With PBE+D3(BJ), we obtain for triclinic In$_{4}$P$_{3}$Cl$_{3}$ (P-1, #2) (under biaxial strain of +2% in the (001) plane) a cell volume per atom of 25 Å3/atom.

With revTPSS, we obtain for monoclinic Sn$_{3}$SiGe$_{2}$N$_{6}$ (C2/m, #12) an electronic density of states near the Fermi level (within about 0.4 eV) of 0.117 states/eV per atom.

With PET-MAD-S 1.6 (machine-learned potential), we obtain for ZrTa2C3 (C2/m) (C2/m order) an E$_{form}$ of -0.9 eV per atom.

Calculations on monoclinic ZrCl$_{4}$ (zirconium tetrachloride) (P2/c, #13) (under biaxial strain of -2.4% in the (010) plane) with PBE+D3(BJ) yield a distance from zirconium to the furthest atom in its first coordination sphere of 2.684 angstrom and an out-of-plane strain normal to (010) of 2.062 %.